Simulation summary

olivine-type Mg2SiSe4, point defect Co_Mg, at (0, 0, 0), Wyckoff 4a
functional: r2SCAN with HSE06 band edges
ZPL for capture of a valence-band hole (initial charge state -1): 2.13 eV
dFC (hole capture, initial charge state -1): 0.22 eV
vertical emission energy for radiative hole capture by the -1 state: 1.91 eV
emission linewidth at 300 K for hole capture by the -1 charge state: 0.25 eV

monoclinic YCo3O6 (space group C2/m, monoclinic), point defect V_O, Wyckoff position 8j (0.23, 0.33, 0.69)
functional: r2SCAN with HSE06 band edges
no-phonon line energy for electron trapping by the defect in charge state +1: 2.54 eV
Franck–Condon shift for electron capture at charge +1: 0.30 eV
mean phonon energy of the q → q − 1 electron-capture transition with q = +1: 54 meV
lower-bound Huang-Rhys factor for capture of an electron by the defect with charge +1: 5.5
classical barrier for nonradiative electron capture in the +1 charge state: 4.26 eV
vertical emission energy for radiative electron capture by the +1 state: 2.25 eV

orthorhombic auric oxide (space group Fdd2, orthorhombic), point defect F_O, at (0, 0, 0.06), Wyckoff 8a
functional: r2SCAN with HSE06 band edges
ZPL for capture of a valence-band hole (initial charge state 0): 1.52 eV
dFC (hole capture, initial charge state 0): 0.16 eV
mean phonon energy of the q → q + 1 hole-capture transition with q = 0: 46 meV
Huang–Rhys factor (lower bound) for hole capture in the 0 charge state: 3.5
classical hole capture barrier from the configuration coordinate diagram (initial charge 0): 2.84 eV
vertical emission energy for radiative hole capture by the 0 state: 1.36 eV

wollastonite (calcium metasilicate) (space group P-1, triclinic), point defect Si_i
functional: r2SCAN with HSE06 band edges
no-phonon line energy for electron trapping by the defect in charge state +4: 3.76 eV
Franck–Condon shift for electron capture at charge +4: 1.98 eV
mean phonon energy of the q → q − 1 electron-capture transition with q = +4: 25 meV
lower-bound Huang-Rhys factor for capture of an electron by the defect with charge +4: 78.1
classical barrier for nonradiative electron capture in the +4 charge state: 0.40 eV
vertical emission energy for radiative electron capture by the +4 state: 1.78 eV